Simulation summary

Q: What does r2SCAN, quasi-harmonic to first order give for CoNi in R-3m, rhombohedral?
A: The mean linear thermal expansion at 300 K by r2SCAN is 12.2 10⁻⁶/K, the mean linear thermal expansion from 300 to 1000 K by r2SCAN is 13.1 10⁻⁶/K, the mean Grüneisen parameter at 300 K by r2SCAN is 2.13 and the thermal pressure coefficient at 300 K by r2SCAN is 7.87 MPa/K.

Task: estimate the Boltzmann equation in PET-OMat, on a structure that the potential relaxed and DFT didn't result for NaMnO2 in C2/m, monoclinic (temperature: 300).
Answer: mean lattice thermal conductivity at 300 K by the Boltzmann equation in a learned potential 11.94 W/(m K), lattice thermal conductivity in its best direction at 300 K by the Boltzmann equation in a learned potential 24.14 W/(m K), lattice thermal conductivity in its worst direction at 300 K by the Boltzmann equation in a learned potential 4.57 W/(m K), ratio of the best direction's lattice thermal conductivity to the worst's at 300 K by the Boltzmann equation in a learned potential 5.28, mean lattice thermal conductivity with one isotope of each element at 300 K by the Boltzmann equation in a learned potential 11.95 W/(m K) and mean width of the phonons, as a share of their frequency, at 300 K by the Boltzmann equation in a learned potential 2.57 %

Task: estimate the r2SCAN meta-GGA result for VAs in Cmcm.
Answer: depth of absorption at 30.4 nm by TDDFT 34.7 nm, depth of absorption at 58.4 nm by TDDFT 18.8 nm, reflectance at 30.4 nm by TDDFT 0.13 % and reflectance at 58.4 nm by TDDFT 18.5 %

Q: What does the Boltzmann equation for a metal (r2SCAN, scaled by Ziman's formula, with PBEsol's spin-orbit correction) give for Rh6Sn3B2Bi2 in P-62m?
A: The phonon-limited resistivity at 77 K by Ziman's formula in r2SCAN, with any correction for spin-orbit coupling is 10.27 μΩ cm.

Q: What does HSE06 hybrid DFT give for BiInTe in P-3m1, trigonal?
A: The magnetic moment is 0.0 μB/atom.

Task: estimate the r2SCAN meta-GGA result for Hf5C4N in C2/m, monoclinic.
Answer: magnetic moment 0.0 μB/atom

Task: estimate the r2SCAN meta-GGA result for the (110) face of Pb2ScSbO6 in C2/c, monoclinic (remark: perhaps lowered by a distortion).
Answer: surface energy 1.1 J/m2

Task: estimate the HSE06, on the structure from r2SCAN result for LaYO2(O2) in Cm, monoclinic.
Answer: electronic permittivity in HSE06 3.77

Q: What does r2SCAN, for the best-conducting or the mean polarisation give for TaAlB in Cmcm (remark: above a zero of ε1 at 1.58 eV that is too damped to count)?
A: The energy of the lowest plasmon for the best-conducting or the mean polarisation is 21.02 eV.

Task: estimate the r2SCAN+rVV10 result for Mg2HgSe3 in Imm2, orthorhombic.
Answer: volume 27 Å³/atom

Q: What does r2SCAN+rVV10 give for the (112) surface of ThPd5Ag2 in I4/mmm?
A: The surface energy is 1.7 J/m2.

Task: estimate the r2SCAN+rVV10 result for Dy4SnTe3 in R-3m, rhombohedral.
Answer: ratio of the second-greatest to the greatest of the three principal plasma energies 1, share of sunlight that a flat surface absorbs 56 %, transmittance of daylight through a film 10 nm thick 45 %, plasmonic quality −ε1/ε2 at 1064 nm 0.66, reflectance at 1064 nm 60 % and contrast of the reflectance between polarisations at 1064 nm 8 points